Simulation summary

compound, case, theory, remark, result
Ti_Ni at the CSL interface between NiAl(110) and wurtzite AlN(000-1) with N termination of the AlN, "1 solute per 0.93 nm², 8:11 surface unit cell match, twist angle 12.4°, AlN strain 3.7% and -2.7%", RPBE, "not checked against measurements; an idealized interface, with no sites tried inside the AlN", segregation energy from a substitutional site in bulk NiAl (negative if bound) (most stable site) -1.86 eV
substitutional Cu on the Al sublattice at the NiAl(110)/bcc Ta(110) coincidence interface, "on the most compressed Al site, 1 solute/0.70 nm², 2:3 surface cells, twisted by 0°, Ta strained by 0.1% and 0.1% in plane", r²SCAN, "not checked against measurements; an idealized interface, with no sites tried inside the Ta", segregation energy from a substitutional site in bulk NiAl (negative if bound) 0.05 eV
substitutional Mo at the Ni site of the Σ5 (310)[001] symmetric tilt grain boundary in CsCl-type NiAl, "replacing Ni at the most open boundary site, coverage of one solute atom per 0.78 nm²", r²SCAN, not checked against measurements, segregation energy from a substitutional site in bulk NiAl (negative if bound) -1.14 eV